Simulation summary

Crystal; Case; Theory; Remark; ΔETS relative to the clean surface (gas-phase reference for both) [eV]
the reaction NH3* → NH2* + H* on Ru(10-15) precovered with 1.8 PhEt per nm²; 1.69 nm² cell, PhEt: ethylbenzene; RPBE//rev-vdW-DF2; the clean surface's cell may differ in width; 0.59